{"compound": "MgSiTe3", "space_group": "R3m", "system": "nanosheet, 1 layer", "method": "rev-vdW-DF2", "density of electronic states g(E) within roughly 0.2 eV on either side of the Fermi level [states/eV per atom]": 0.440}
{"compound": "RuIr", "space_group": "R-3m", "method": "PBE", "density of electronic states g(E) within roughly 0.2 eV on either side of the Fermi level [states/eV per atom]": 0.889, "mean carrier speed at the Fermi energy [10⁵ m/s]": 7.201}
{"compound": "Pt2Mo-type VNi2", "space_group": "Immm", "method": "LDA", "density of electronic states g(E) within roughly 0.2 eV on either side of the Fermi level [states/eV per atom]": 0.803, "mean carrier speed at the Fermi energy [10⁵ m/s]": 3.702}
{"compound": "TiNbGe2 (titanium niobium germanide)", "space_group": "Cmmm", "system": "(010) facet, 7.0 Å film", "method": "PBEsol", "density of electronic states g(E) within roughly 0.2 eV on either side of the Fermi level [states/eV per atom]": 0.759}
{"compound": "Cu2Sb-type manganese aluminum germanide(100) surface", "space_group": "P4/nmm", "system": "5.8 Å film", "method": "rVV10", "density of electronic states g(E) within roughly 0.2 eV on either side of the Fermi level [states/eV per atom]": 0.747, "near-E_F spin polarization [%]": -15.79, "max. atomic spin moment m_s [μB]": 2.296}
{"compound": "Cu2InAl3", "space_group": "Fmm2", "system": "(110) surface, 8.6 Å film", "method": "PBEsol+D3(BJ)", "remark": "doubtful", "density of electronic states g(E) within roughly 0.2 eV on either side of the Fermi level [states/eV per atom]": 0.359}
{"compound": "Ni3Sn-type Mg3Cd", "method": "LDA", "density of electronic states g(E) within roughly 0.2 eV on either side of the Fermi level [states/eV per atom]": 0.339}
{"compound": "Cr2TiS4", "space_group": "C2/m", "method": "PBEsol", "density of electronic states g(E) within roughly 0.2 eV on either side of the Fermi level [states/eV per atom]": 0.517, "near-E_F spin polarization [%]": 27.23, "max. atomic spin moment m_s [μB]": 2.410}